1. V6CrIr (I4/mmm): r²SCAN formation energy -0.3 eV per atom
2. InHf4S8(0001) surface (R-3m): r²SCAN workfunction 5.2 eV
3. B23C18N23 (Cm): r²SCAN V/N 9 Å³/atom
4. KSmTe2 (R-3m): r²SCAN clamped-ion permittivity ε∞ computed with the r2SCAN functional 6.09
5. Li12Mg3Hf2Zr7N18(010) surface (Cm): r²SCAN surface energy γ 1.7 J/m²
6. CaBiO(CO3)F (Pcca): r2SCAN+U, scaled to measurement r2SCAN+U-derived photon energy of Mn(II) emission 2.25 eV
7. Mg3Cd3Zn2S8 (R3m): r2SCAN+rVV10 magnetization M 0.0 μB/atom
8. AlB2 (P6/mmm), compare: mixture: PBEsol against the same mixture relaxed again E(compound) − E(competing-phase mixture) in PBEsol 2 meV/atom
9. Ca2GaSb(BO3)4(221) surface (P-1), on: cation: r²SCAN (remark: with the H2O split) H2O adsorption energy at a metal or metalloid cation site -2.09 eV, E_ads(H2O) − E_ads(NH3) on a metal or metalloid ion -0.25 eV
10. ZrTaC (F-43m), neutral carbon monovacancy, C-rich: r²SCAN formation enthalpy 2.4 eV
11. La3PTe2 (Immm): r²SCAN ρ 6.07 g/cm3, energy relative to the most stable decomposition products 22 meV/atom, cohesive energy of the solid 5.15 eV per atom, total density of states (TDOS) at EF 0.49 per eV per atom
12. ScTiN (P4/nmm): revTPSS ρ 4.34 g/cm3, total density of states (TDOS) at EF 0.59 per eV per atom